First-principles data

[LDA] NbWS2Te2 [P-6m2], biaxially strained by -3.6% in the (0001) plane: N(E) within ~0.2 eV of EF = 0.553 states/eV per atom
[PW91] SnSiO4 [Cmmm]: computed smallest direct gap = 2.149 eV
[LDA+U] NiPtF6 [R-3], +0.75% biaxial strain in the (0001) plane: magnetic moment = 0.25 Bohr magnetons per atom [observed: unstrained NiPtF6 (LiSbF6 type, R-3): saturation moment per atom 0.136 μB (4.2 K, magnetization vs 1/H)]
[GLLB-SC] CsTaS3 [P63mc]: computed band gap Eg = 1.22 eV